| crystal | symmetry | system | measured | functional | result |
|---|---|---|---|---|---|
| Ge₂PtSbSr | I4mm | - | - | DFT (r2SCAN) | mean atomic volume 22.8 Å3/atom |
| Be₄MnNi₂Ti | I4/mmm | - | - | r2SCAN+rVV10 | net spin moment 0.13 μB/atom |
| Cr₅Li₃Te₈ | P-3m1 | - | - | DFT (PBE) | crystallographic density Dx 5.83 g/cm3; atomisation energy per atom 3.20 eV atom⁻¹; N(EF) 0.29 per eV per atom |
| PbCl2-type BaF₂ | - | - | BaF2 (Fm-3m): band gap = 10.59 eV | PBE0 | calculated band-gap energy 9.88 eV |
| CsCu2Sb | I41/amd | - | - | HSEsol | calculated band-gap energy 1.62 eV |
| Ag₄Br₅Rb | F-43m | - | - | HSEsol | calculated Eg^dir 2.18 eV; crystallographic density Dx 4.60 g/cm3; energy above the convex hull of competing phases 120 meV/atom |
| Ca₄MnO₅ | I4/m | - | - | r2SCAN+U | calculated band-gap energy 3.42 eV |
| Ca₆N | P-3m1 | - | - | r2SCAN+rVV10 | site magnetic moment (max.) 0.04 Bohr magnetons; volume magnetization μ0M 0.01 T; magnitude of the spin polarization at the Fermi level 11 % |
| BiKO₆Ti₂ | I4mm | - | - | r2SCAN+rVV10, at 0 K, by one route | spontaneous polarization 108.8 μC/cm2 |
| IrPtRh₂ | P-3m1 | - | - | DFT (r2SCAN) | net spin moment 0.00 μB/atom |
| rock-salt FRb | Fm-3m | - | - | r2SCAN+U | net spin moment 0.00 μB/atom |
| Hg₃Si₅Te₁₂ | R3 | nonmagnetic calculation | - | DFT (PBE) | formation enthalpy -0.06 eV atom⁻¹ |